Relaxed structures from a DFT study of N on O's site in LaAlO3 (R-3c)

They can include metastable forms and reference structures, such as a clean host or a free molecule. Learned potentials proposed many of the starting structures, and made any amorphous part.

A periodic cell (Al32La32NO95, net moment 1 μB), relaxed in HSE06:
160
Lattice="0 0 -13.1112 0 -12.3987 4.3704 -10.7376 6.1994 4.3704" pbc="T T T"
O -0.185 -4.636 -9.856
O -1.233 -2.138 -9.861
O -1.241 -7.128 -9.819
O -3.929 -2.49 -9.806
La -5.38 0.003 -9.826
O -2.914 0 -9.797
O -6.612 2.173 -9.818
Al 0 -3.094 -8.75
Al -2.694 1.551 -8.731
O -1.453 -3.712 -7.681
La -2.69 -10.82 -7.621
O -1.44 -8.685 -7.643
O -2.508 -6.205 -7.639
La -0.004 -6.195 -7.65
O -4.137 -4.047 -7.638
O -5.188 -1.55 -7.637
La -2.689 -1.543 -7.647
O -6.815 0.611 -7.642
O -1.442 0.614 -7.641
O -4.133 0.953 -7.636
O -7.883 3.094 -7.642
La -5.378 3.102 -7.644
O -9.514 5.252 -7.64
Al -2.687 -4.646 -6.56
Al -8.061 4.649 -6.557
Al -5.371 0.005 -6.549
O -1.249 -10.241 -5.468
O -3.928 -9.899 -5.463
O -5.551 -7.738 -5.478
La -2.684 -7.742 -5.459
O -0.187 -7.744 -5.467
O -9.28 -5.577 -5.455
O -6.603 -5.25 -5.473
O -1.238 -5.252 -5.476
La -10.734 -3.096 -5.459
O -8.236 -3.089 -5.469
La -5.366 -3.096 -5.464
O -2.864 -3.091 -5.479
O -6.61 -0.932 -5.451
O -9.296 -0.601 -5.468
O -3.925 -0.605 -5.463
La -8.054 1.553 -5.463
O -5.558 1.555 -5.462
O -3.92 -5.58 -5.442
O -1.239 -0.93 -5.449
O -9.289 3.718 -5.445
Al -10.709 -6.183 -4.39
Al -5.372 -6.199 -4.373
Al 0 -6.2 -4.372
Al -2.683 -1.552 -4.371
Al -8.051 -1.542 -4.369
Al -5.371 3.096 -4.369
O -2.496 -9.3 -3.273
La 0 -9.296 -3.274
O -4.134 -7.146 -3.273
O -6.825 -6.82 -3.302
O -1.446 -6.817 -3.294
O -5.193 -4.659 -3.267
La -2.689 -4.652 -3.282
O -10.51 -4.612 -3.293
La -8.043 -4.642 -3.279
O -6.808 -2.488 -3.272
O -1.443 -2.503 -3.282
O -4.126 -2.175 -3.295
O -9.489 -2.139 -3.279
O -7.863 0.003 -3.273
La -5.365 -0.004 -3.273
O -2.497 -0.014 -3.263
O -9.503 2.156 -3.276
O -4.124 2.153 -3.271
O -6.815 2.484 -3.293
O -10.562 4.646 -3.273
La -8.055 4.647 -3.281
Al 0 -12.396 -2.185
Al -2.686 -7.75 -2.186
Al -10.728 -3.09 -2.189
Al -5.366 -3.099 -2.184
Al -2.684 1.543 -2.177
Al -8.051 1.551 -2.189
O -0.138 -1.534 -1.157
La -2.683 -10.848 -1.088
O -0.181 -10.841 -1.101
O -3.926 -8.683 -1.079
O -6.61 -8.355 -1.104
O -1.244 -8.356 -1.093
La -10.73 -6.174 -1.082
O -8.233 -6.189 -1.105
La -5.37 -6.201 -1.093
O -2.863 -6.192 -1.111
La 0 -6.201 -1.094
O -6.608 -4.029 -1.077
O -1.241 -4.014 -1.068
O -9.297 -3.701 -1.089
O -3.925 -3.711 -1.1
La -2.663 -1.568 -1.096
La -8.047 -1.545 -1.092
O -5.547 -1.546 -1.1
O -9.292 0.618 -1.081
O -3.922 0.613 -1.075
O -6.607 0.942 -1.096
La -10.734 3.101 -1.099
O -8.229 3.105 -1.113
La -5.367 3.097 -1.094
Al -2.692 -4.662 0.002
Al -8.052 -4.647 0.002
Al -5.362 -0.002 0.001
Al -8.05 4.645 -0.008
O -1.439 -9.924 1.088
O -5.193 -7.766 1.103
La -2.688 -7.759 1.093
O -6.817 -5.597 1.097
O -1.443 -5.609 1.088
O -9.497 -5.264 1.08
O -4.14 -5.294 1.065
O -2.539 -3.155 1.13
O -7.868 -3.107 1.104
La -5.367 -3.109 1.09
La -0.014 -3.116 1.079
O -9.494 -0.944 1.095
O -4.128 -0.948 1.1
O -6.81 -0.619 1.08
N -1.425 -0.64 1.086
O -10.561 1.536 1.103
La -8.054 1.547 1.088
O -5.185 1.542 1.107
O -6.809 3.703 1.093
O -9.49 4.011 1.051
La -10.732 6.191 1.086
Al -5.373 -6.207 2.183
Al -0.001 -6.202 2.182
Al -8.051 -1.551 2.185
Al -2.717 -1.562 2.205
Al -10.73 3.097 2.172
Al -5.372 3.101 2.187
O -1.245 -11.46 3.289
O -2.863 -9.294 3.273
O -6.608 -7.133 3.291
O -9.293 -6.806 3.268
O -3.927 -6.811 3.272
La -2.688 -4.656 3.273
La -8.051 -4.648 3.277
O -5.549 -4.646 3.266
O -9.297 -2.481 3.289
O -6.611 -2.159 3.275
O -8.232 0.004 3.268
O -9.293 2.485 3.264
La -8.056 4.644 3.271
Al -2.684 -7.747 4.37
Al -10.736 -3.102 4.374
Al -5.371 -3.101 4.373
Al -8.057 1.55 4.368
O -6.815 -3.717 5.448
O -9.501 0.927 5.442
O -4.123 -8.374 5.451
O -7.872 -6.211 5.47
La -5.371 -6.203 5.462
O -9.493 -4.045 5.466
O -10.552 -1.561 5.475
La -8.055 -1.55 5.464
Al -8.05 -4.648 6.553

A periodic cell (Al32La32NO95, charge +1, net moment 2 μB), relaxed in HSE06:
160
Lattice="0 0 -13.1112 0 -12.3987 4.3704 -10.7376 6.1994 4.3704" pbc="T T T"
Al -5.378 3.105 -10.92
O -1.245 -2.161 -9.858
O -0.186 -4.658 -9.82
O -2.875 -0.005 -9.822
Al -2.687 -7.749 -8.737
Al -5.364 -3.101 -8.739
Al -8.053 1.552 -8.74
Al -2.684 1.55 -8.73
Al -10.673 6.157 -8.708
O -2.498 -6.185 -7.663
O -5.176 -1.539 -7.656
O -6.795 0.622 -7.652
O -7.862 3.11 -7.662
La -2.734 -10.813 -7.571
O -1.431 -8.664 -7.646
O -4.112 -8.36 -7.627
La -5.366 -6.195 -7.648
La -0.003 -6.185 -7.636
O -4.115 -4.025 -7.646
O -6.794 -3.705 -7.636
O -1.431 -3.701 -7.644
La -2.685 -1.551 -7.648
O -1.43 0.626 -7.646
O -9.478 0.945 -7.63
O -4.109 0.945 -7.628
O -9.481 5.265 -7.63
Al -0.005 -9.295 -6.563
Al -2.687 -4.646 -6.558
Al -5.367 0.004 -6.551
Al 0 0 -6.567
Al -8.049 4.646 -6.551
O -1.259 -10.245 -5.483
O -3.938 -9.928 -5.467
La -2.684 -7.737 -5.455
O -3.94 -5.591 -5.474
O -6.626 -5.278 -5.47
O -1.255 -5.276 -5.465
La -5.367 -3.106 -5.468
O -2.874 -3.106 -5.453
La -10.678 -2.997 -5.463
O -6.622 -0.942 -5.474
O -1.248 -0.944 -5.473
O -9.321 -0.649 -5.466
La -8.053 1.549 -5.463
O -5.566 1.541 -5.452
O -9.301 3.698 -5.472
La 0.001 -12.396 -5.449
O -5.556 -7.76 -5.445
O -0.186 -7.761 -5.446
O -8.232 -3.11 -5.444
O -3.93 -0.611 -5.444
Al -5.371 -6.199 -4.37
Al -2.676 -1.554 -4.365
Al -8.042 -1.543 -4.366
Al -10.735 3.103 -4.375
Al -5.374 3.102 -4.376
La -5.37 -9.296 -3.272
O -2.493 -9.29 -3.291
O -4.113 -7.12 -3.275
O -6.802 -6.802 -3.265
O -1.427 -6.81 -3.259
La -2.685 -4.656 -3.284
O -10.567 -4.625 -3.341
La -8.04 -4.642 -3.276
O -5.188 -4.635 -3.298
O -6.797 -2.466 -3.273
O -1.427 -2.485 -3.283
O -9.483 -2.15 -3.269
O -4.108 -2.156 -3.258
O -7.867 0.015 -3.298
La -5.384 -0.01 -3.282
O -2.456 0.012 -3.258
O -9.488 2.177 -3.27
O -4.125 2.172 -3.292
O -6.801 2.497 -3.267
O -10.551 4.665 -3.301
Al -2.686 -7.752 -2.181
Al -5.375 -3.105 -2.187
Al -0.003 -3.103 -2.188
Al -8.051 1.551 -2.187
Al -2.753 1.584 -2.218
O -0.187 -10.864 -1.071
La -2.681 -10.847 -1.106
O -3.941 -8.698 -1.109
O -6.621 -8.372 -1.095
O -1.261 -8.388 -1.077
O -8.243 -6.214 -1.074
La -5.369 -6.201 -1.093
O -2.87 -6.218 -1.071
La -0.001 -6.204 -1.097
O -6.631 -4.046 -1.113
O -1.263 -4.043 -1.108
O -9.315 -3.738 -1.114
O -3.948 -3.743 -1.095
La -8.056 -1.553 -1.088
O -5.551 -1.568 -1.075
La -2.719 -1.61 -1.093
O -0.198 -1.556 -1.082
O -9.306 0.606 -1.105
O -3.929 0.598 -1.102
O -6.616 0.921 -1.1
La -10.735 3.088 -1.099
O -8.233 3.088 -1.078
La -5.386 3.105 -1.086
Al -8.055 -4.653 -0.005
Al -2.685 -4.658 0.002
Al -10.735 -0.002 0.003
Al -5.369 -0.005 0.003
Al -8.043 4.644 -0.006
La -8.05 -7.749 1.086
O -5.176 -7.74 1.077
La -2.685 -7.734 1.091
O -6.796 -5.571 1.094
O -1.424 -5.568 1.092
O -9.485 -5.253 1.103
O -4.107 -5.26 1.11
La -10.734 -3.093 1.092
O -7.871 -3.089 1.071
La -5.374 -3.103 1.098
O -2.5 -3.084 1.07
La -0.002 -3.118 1.096
O -9.484 -0.926 1.095
O -4.125 -0.927 1.102
O -6.804 -0.607 1.102
O -1.448 -0.57 1.07
La -8.055 1.547 1.092
O -10.548 1.555 1.08
O -5.191 1.561 1.083
O -6.796 3.729 1.094
O -9.476 4.035 1.099
O -1.409 -9.913 1.153
Al -5.367 -6.202 2.184
Al 0.001 -6.187 2.18
Al -8.056 -1.549 2.182
Al -2.692 -1.545 2.18
N -1.283 -11.524 3.276
O -2.879 -9.318 3.303
O -6.624 -7.143 3.261
O -1.258 -7.136 3.261
O -9.311 -6.826 3.277
O -3.939 -6.83 3.279
O -5.553 -4.66 3.291
La -2.69 -4.652 3.282
La -8.042 -4.644 3.269
O -9.309 -2.494 3.263
O -3.934 -2.494 3.27
O -6.623 -2.177 3.275
O -8.242 -0.009 3.292
La -5.38 -0.004 3.284
O -6.629 2.161 3.265
O -9.314 2.478 3.281
La -8.039 4.637 3.271
Al -10.731 -3.102 4.377
La -10.681 -6.225 5.385
O -7.87 -6.19 5.439
O -9.475 -4.02 5.465
O -10.545 -1.537 5.452
La -8.039 -1.545 5.451
Al -8.051 -4.652 6.551
O -9.311 -5.604 7.625

A periodic cell (Al32La32NO95, charge +2, net moment 1 μB), relaxed in HSE06:
160
Lattice="0 0 -13.1112 0 -12.3987 4.3704 -10.7376 6.1994 4.3704" pbc="T T T"
Al -5.404 3.117 -10.909
O -1.197 -2.105 -10.017
O -2.759 -0.008 -9.929
La -2.681 -4.71 -9.811
O -0.149 -4.657 -9.817
O -3.918 -2.542 -9.763
O -6.623 2.177 -9.815
Al -5.382 -3.117 -8.722
O -2.539 -6.174 -7.684
O -1.48 -3.679 -7.721
O -5.215 -1.538 -7.666
O -4.112 0.9 -7.693
O -7.929 3.12 -7.681
La -2.852 -10.662 -7.556
O -1.432 -8.635 -7.623
O -4.119 -8.383 -7.639
O -4.163 -4.027 -7.578
La -2.691 -1.54 -7.602
O -1.448 0.646 -7.618
O -6.806 0.65 -7.62
La -5.37 3.095 -7.637
O -9.608 5.261 -7.523
Al -8.018 -4.649 -6.566
Al -2.691 -4.645 -6.562
Al -5.367 -0.003 -6.558
Al -0.002 -0.001 -6.556
Al -8.062 4.642 -6.546
O -1.247 -10.221 -5.467
O -3.948 -9.944 -5.474
O -9.158 -5.622 -5.451
O -6.545 -5.278 -5.547
O -1.229 -5.289 -5.523
La -5.363 -3.101 -5.472
O -2.825 -3.106 -5.455
La -10.684 -3.024 -5.455
O -6.609 -0.932 -5.454
O -9.311 -0.673 -5.501
O -3.91 -0.633 -5.489
La -8.045 1.543 -5.462
O -5.516 1.533 -5.455
O -5.516 -7.766 -5.433
O -0.152 -7.766 -5.429
La -2.672 -7.725 -5.433
O -3.887 -5.597 -5.419
O -8.193 -3.12 -5.421
O -1.234 -0.937 -5.449
O -9.261 3.69 -5.422
Al -2.675 -10.847 -4.369
Al -10.464 -6.203 -4.412
Al -5.376 -6.198 -4.375
Al -2.677 -1.552 -4.374
Al -8.047 -1.541 -4.369
Al -10.732 3.111 -4.39
O -2.534 -9.284 -3.301
La -0.001 -9.282 -3.267
O -6.868 -6.805 -3.322
O -1.453 -6.817 -3.284
La -2.687 -4.669 -3.295
O -10.509 -4.632 -3.34
La -8.001 -4.609 -3.257
O -5.247 -4.633 -3.31
O -4.132 -2.176 -3.296
O -9.491 -2.142 -3.276
La -10.734 0.008 -3.264
O -7.911 0.037 -3.325
La -5.402 0.003 -3.285
O -2.507 0.01 -3.267
O -4.138 2.199 -3.263
O -6.815 2.495 -3.298
O -10.606 4.678 -3.328
O -4.152 -7.104 -3.222
O -1.45 -2.459 -3.241
O -6.812 -2.426 -3.227
O -9.525 2.199 -3.221
Al -2.693 -7.759 -2.171
Al -10.728 -3.1 -2.191
Al -5.389 -3.117 -2.192
Al -8.062 1.549 -2.189
Al -2.775 1.557 -2.183
O -6.593 -8.391 -1.15
La -2.793 -1.661 -1.198
La -2.68 -10.846 -1.089
O -3.92 -8.701 -1.085
O -1.25 -8.426 -1.1
O -8.2 -6.222 -1.057
La -5.361 -6.205 -1.091
O -6.62 -4.037 -1.083
O -1.248 -4.036 -1.088
O -3.944 -3.802 -1.144
O -9.298 -3.748 -1.12
O -5.495 -1.598 -1.053
O -0.074 -1.566 -1.069
La -8.057 -1.546 -1.086
O -9.293 0.604 -1.08
O -3.986 0.612 -1.105
O -6.626 0.882 -1.139
La -10.726 3.086 -1.096
O -8.191 3.073 -1.069
La -5.408 3.096 -1.112
O -0.157 -10.879 -1.049
La -10.7 -6.156 -1.017
O -2.828 -6.237 -1.043
Al -5.369 -9.293 -0.015
Al -2.681 -4.654 -0.002
Al -8.053 -4.649 0.003
Al -10.736 0 -0.001
Al -5.373 -0.011 -0.002
Al -8.047 4.645 -0.015
O -1.584 0.005 0.144
O -2.495 -2.96 1.008
La -10.698 6.171 1.029
La -2.68 -7.757 1.093
La -8.052 -7.749 1.086
O -5.202 -7.716 1.051
O -6.808 -5.541 1.129
O -1.444 -5.521 1.138
O -9.507 -5.263 1.081
O -4.109 -5.221 1.111
O -7.912 -3.083 1.069
La -5.418 -3.114 1.087
O -9.507 -0.902 1.145
O -6.819 -0.623 1.072
La -8.066 1.535 1.077
O -10.599 1.564 1.057
O -5.267 1.575 1.079
O -6.818 3.757 1.134
O -9.494 4.021 1.058
O -1.414 -9.962 1.185
O -4.132 -0.91 1.165
Al -5.368 -6.198 2.186
Al -0.002 -6.198 2.183
Al -8.053 -1.556 2.19
Al -10.733 3.096 2.183
Al -2.824 -1.637 2.279
O -9.301 -6.854 3.235
O -3.927 -6.854 3.245
O -6.587 -2.198 3.229
O -9.293 2.414 3.226
La -8.006 4.584 3.245
O -2.866 -9.322 3.315
O -6.611 -7.156 3.267
O -1.252 -7.128 3.278
La -8.044 -4.654 3.281
O -5.534 -4.684 3.322
O -9.29 -2.496 3.303
La -10.735 -0.014 3.27
O -8.181 -0.031 3.307
La -5.411 0.006 3.289
N -1.306 -11.614 3.404
Al -2.687 -7.741 4.366
Al -10.733 -3.117 4.396
Al -8.055 1.54 4.368
O -7.894 -6.177 5.404
O -6.835 -3.691 5.439
O -10.602 -1.537 5.444
La -5.371 -6.201 5.462
O -9.502 -4.017 5.529
La -8.054 -1.543 5.46
O -9.489 0.911 5.45
La -10.716 3.029 5.452

A periodic cell (Al32La32NO95, charge +3), relaxed in HSE06:
160
Lattice="0 0 -13.1112 0 -12.3987 4.3704 -10.7376 6.1994 4.3704" pbc="T T T"
O -1.201 -2.088 -9.982
O -2.743 0.014 -9.996
O -0.151 -4.628 -9.861
O -1.274 -7.088 -9.833
La -2.686 -4.712 -9.805
O -3.938 -2.507 -9.774
O -6.653 2.218 -9.83
Al -5.384 -3.111 -8.723
Al -8.058 1.555 -8.738
O -1.408 -8.713 -7.691
O -1.462 -3.711 -7.724
O -6.782 0.598 -7.694
O -1.426 0.619 -7.66
O -4.093 0.863 -7.715
O -2.512 -6.225 -7.626
O -4.139 -4.069 -7.635
O -5.188 -1.581 -7.617
La -2.693 -1.547 -7.605
O -7.873 3.067 -7.613
La -5.356 3.092 -7.631
O -9.536 5.177 -7.567
Al -2.685 -4.653 -6.563
Al -8.02 -4.648 -6.561
Al -5.369 -0.01 -6.572
Al -0.003 -0.003 -6.544
Al -8.036 4.634 -6.533
O -1.246 -10.198 -5.457
O -3.942 -9.951 -5.478
La -7.938 -7.802 -5.495
O -5.494 -7.748 -5.483
La -2.682 -7.749 -5.456
O -0.195 -7.727 -5.491
O -9.201 -5.606 -5.455
O -6.572 -5.266 -5.496
O -1.236 -5.241 -5.475
O -8.21 -3.1 -5.452
La -5.359 -3.095 -5.491
O -2.838 -3.074 -5.507
La -0.005 -3.098 -5.503
La -10.69 -2.988 -5.459
O -6.629 -0.905 -5.464
O -9.332 -0.649 -5.462
O -3.937 -0.609 -5.461
La -8.046 1.545 -5.457
O -5.54 1.566 -5.512
O -3.902 -5.564 -5.417
O -1.259 -0.905 -5.449
O -9.263 3.719 -5.404
Al -2.667 -10.848 -4.39
Al -5.364 -6.204 -4.376
Al -2.683 -1.554 -4.381
Al -8.049 -1.536 -4.371
Al -10.725 3.107 -4.387
Al -10.303 -6.05 -4.208
O -2.532 -9.313 -3.273
La 0 -9.291 -3.27
O -4.122 -7.118 -3.261
O -6.829 -6.845 -3.321
O -1.431 -6.838 -3.29
O -5.253 -4.666 -3.268
La -2.715 -4.698 -3.312
O -1.419 -2.507 -3.279
O -6.783 -2.442 -3.272
O -9.466 -2.159 -3.265
O -4.125 -2.23 -3.32
La -10.728 0.005 -3.259
O -7.882 0.017 -3.295
La -5.404 0.001 -3.312
O -4.141 2.154 -3.316
O -6.811 2.484 -3.282
O -10.597 4.646 -3.279
O -10.447 -4.636 -3.2
La -7.9 -4.579 -3.22
O -2.527 -0.029 -3.247
O -9.512 2.174 -3.248
Al -0.013 -3.241 -2.282
Al -2.686 -7.758 -2.182
Al -10.717 -3.082 -2.165
Al -5.391 -3.118 -2.196
Al -8.064 1.549 -2.183
Al -2.772 1.56 -2.227
La -2.908 -1.683 -1.21
La -2.691 -10.841 -1.108
O -0.16 -10.85 -1.092
O -3.932 -8.669 -1.085
O -6.6 -8.351 -1.091
O -1.256 -8.394 -1.084
O -8.211 -6.175 -1.11
La -5.345 -6.204 -1.074
O -2.826 -6.207 -1.086
La -0.007 -6.247 -1.095
O -6.644 -3.989 -1.087
O -1.259 -3.99 -1.112
O -3.996 -3.817 -1.098
O -5.496 -1.556 -1.112
La -8.05 -1.539 -1.082
O -9.296 0.604 -1.094
O -3.958 0.661 -1.082
O -6.631 0.92 -1.094
O -8.253 3.095 -1.053
La -5.388 3.109 -1.116
La -10.693 -6.16 -0.965
O -9.307 -3.682 -1.029
O -0.545 -1.189 -0.873
N -1.338 -0.152 -0.196
Al -5.37 -9.29 -0.011
Al -0.001 -9.31 0.017
Al -2.677 -4.657 -0.003
Al -8.047 -4.645 0.016
Al -10.729 -0.017 -0.017
Al -5.363 -0.005 -0.008
La -0.013 -12.377 1.019
O -2.483 -3.01 1.046
O -1.429 -9.977 1.118
O -5.175 -7.752 1.105
La -2.679 -7.754 1.089
La -8.041 -7.747 1.097
O -6.773 -5.577 1.072
O -1.409 -5.539 1.087
O -9.479 -5.309 1.092
O -4.08 -5.262 1.123
La -5.416 -3.13 1.108
O -9.48 -0.97 1.074
O -4.08 -0.932 1.098
O -6.787 -0.66 1.067
O -10.518 1.492 1.084
La -8.013 1.513 1.058
O -5.238 1.531 1.116
O -6.805 3.73 1.099
O -7.869 -3.134 1.151
O -9.541 4.08 1.2
Al -5.369 -6.199 2.19
Al 0.001 -6.199 2.183
Al -8.054 -1.553 2.19
Al -5.373 3.097 2.184
Al -2.811 -1.644 2.267
O -2.879 -9.28 3.232
O -8.239 0.055 3.22
O -1.284 -11.412 3.308
O -6.64 -7.129 3.265
O -9.332 -6.839 3.3
O -3.957 -6.816 3.31
La -8.055 -4.652 3.293
O -5.564 -4.639 3.268
O -9.305 -2.448 3.316
O -6.613 -2.132 3.293
La -5.396 0.019 3.288
O -9.388 2.587 3.333
Al -2.685 -7.759 4.364
Al -8.062 -7.742 4.38
O -6.819 -3.717 5.444
O -9.466 0.88 5.447
La -2.794 -10.759 5.486
O -4.093 -8.438 5.452
O -7.866 -6.2 5.454
La -5.364 -6.208 5.454
O -9.494 -4.04 5.492
O -10.599 -1.566 5.487
La -8.049 -1.546 5.458
La -10.73 2.99 5.492

A periodic cell (Al32La32NO95, charge +4, net moment 1 μB), relaxed in HSE06:
160
Lattice="0 0 -13.1112 0 -12.3987 4.3704 -10.7376 6.1994 4.3704" pbc="T T T"
O -1.403 -0.594 -11.95
O -1.302 -2.295 -9.877
La -0.051 0.018 -9.888
La -2.618 -4.627 -9.815
La -5.376 -0.007 -9.823
La -8.065 4.642 -9.798
O -0.107 -4.705 -9.749
O -2.85 -0.067 -9.739
Al -0.022 -3.109 -8.755
Al -2.665 -7.741 -8.746
Al -5.374 -3.09 -8.727
Al -2.704 1.554 -8.716
O -2.571 -6.152 -7.737
La -8.048 -1.542 -7.651
O -5.201 -1.484 -7.742
O -7.905 3.147 -7.699
La -2.624 -10.866 -7.598
O -1.382 -8.573 -7.616
O -4.066 -8.391 -7.612
La -5.324 -6.184 -7.551
La -0.036 -6.218 -7.649
O -4.083 -3.936 -7.614
O -6.776 -3.663 -7.575
O -1.374 -3.748 -7.609
La -2.689 -1.553 -7.647
O -6.779 0.702 -7.632
O -1.425 0.729 -7.595
O -9.461 0.936 -7.607
O -4.108 0.985 -7.561
O -9.453 5.358 -7.646
Al -2.685 -4.652 -6.553
Al -10.733 -0.003 -6.556
Al -5.377 -0.015 -6.562
Al -5.365 -9.299 -6.527
Al -0.031 0.015 -6.548
O -1.295 -10.263 -5.521
O -3.972 -9.991 -5.461
O -3.97 -5.589 -5.503
O -6.645 -5.366 -5.52
O -1.291 -5.37 -5.495
La -10.725 -3.106 -5.457
La -5.364 -3.1 -5.475
O -6.651 -0.988 -5.537
O -1.263 -0.917 -5.472
O -9.321 -0.702 -5.49
O -3.956 -0.696 -5.491
La -8.137 1.516 -5.538
O -9.352 3.749 -5.509
O -5.52 -7.791 -5.415
La -2.667 -7.757 -5.445
O -0.176 -7.829 -5.357
O -8.228 -3.175 -5.359
O -2.804 -3.142 -5.406
La -0.071 -3.116 -5.444
O -5.613 1.436 -5.335
Al -5.262 2.972 -4.579
Al -5.373 -6.196 -4.377
Al -0.019 -6.215 -4.361
Al -2.686 -1.552 -4.368
Al -8.041 -1.538 -4.38
La -5.376 -9.283 -3.351
O -10.577 -4.585 -3.371
O -7.814 0.214 -3.394
O -10.715 4.711 -3.364
La -8.36 4.783 -3.425
La -0.011 -9.288 -3.286
O -2.542 -9.234 -3.334
O -6.778 -6.808 -3.253
La -8.059 -4.635 -3.295
O -5.252 -4.611 -3.337
La -2.682 -4.639 -3.279
La -5.341 -0.082 -3.268
O -2.562 0.049 -3.334
O -9.35 2.34 -3.261
O -4.094 2.297 -3.277
O -4.107 -7.049 -3.248
O -1.41 -6.789 -3.224
O -6.772 -2.35 -3.244
O -1.415 -2.401 -3.247
O -4.09 -2.175 -3.248
O -9.433 -2.087 -3.201
La -0.038 0.021 -3.249
O -6.442 3.161 -3.069
Al -8.046 -7.741 -2.206
Al -2.674 -7.731 -2.184
Al -10.73 -3.083 -2.181
Al -5.37 -3.093 -2.196
Al -0.019 -3.105 -2.17
Al -8.178 1.498 -2.062
La -5.371 -6.131 -1.197
O -9.378 0.526 -1.161
O -6.635 0.905 -1.16
La -2.621 -10.883 -1.108
O -3.95 -8.632 -1.076
O -1.272 -8.457 -1.116
O -6.586 -8.432 -1.092
O -8.195 -6.227 -1.055
O -1.28 -4.063 -1.145
O -6.659 -4.015 -1.145
O -9.337 -3.8 -1.126
O -3.972 -3.807 -1.133
La -8.065 -1.598 -1.083
La -2.679 -1.562 -1.088
O -3.972 0.646 -1.11
O -0.11 -10.903 -1.027
O -2.828 -6.25 -1.022
O -5.504 -1.586 -1.035
O -0.186 -1.619 -0.993
O -8.284 2.991 -0.945
La -5.173 2.891 -0.845
Al -2.677 -4.654 -0.02
Al -8.047 -4.632 -0.013
Al -5.369 -0.036 0.014
Al -8.184 4.551 0.076
O -7.925 -3.062 1.025
O -2.548 -3.062 1.003
O -10.577 1.612 1.002
O -6.726 3.823 1.012
O -1.387 -9.928 1.124
La -2.557 -7.747 1.095
O -6.726 -5.5 1.113
O -1.411 -5.494 1.137
O -9.457 -5.298 1.111
O -4.1 -5.308 1.078
La -0.019 -3.089 1.07
La -5.379 -3.034 1.059
O -4.094 -0.871 1.117
O -9.466 -0.844 1.129
O -6.784 -0.626 1.102
La -8.076 1.514 1.147
O -5.216 1.54 1.102
O -9.49 4.083 1.207
N -5.864 -8.045 1.525
Al -2.665 -10.852 2.174
Al -5.279 -5.949 2.22
Al -2.704 -1.575 2.188
Al -8.058 -1.549 2.184
O -6.395 -7.473 2.619
O -1.268 -11.565 3.243
O -1.271 -7.131 3.243
O -9.257 -6.936 3.199
O -3.978 -6.908 3.168
O -9.336 -2.475 3.246
O -3.982 -2.549 3.21
O -6.647 -2.258 3.237
O -6.668 2.197 3.228
O -2.768 -9.351 3.348
La -8.118 -4.587 3.291
La -10.733 -0.005 3.267
O -8.186 -0.038 3.332
O -9.337 2.397 3.259
O -5.592 -4.74 3.441
Al -10.727 -3.099 4.369
Al -8.059 1.55 4.368
Al -10.732 6.19 4.353
O -7.794 -6.175 5.233
O -10.626 -1.51 5.407
O -9.442 -3.963 5.474
Al -8.04 -4.646 6.54
O -9.319 -5.642 7.54
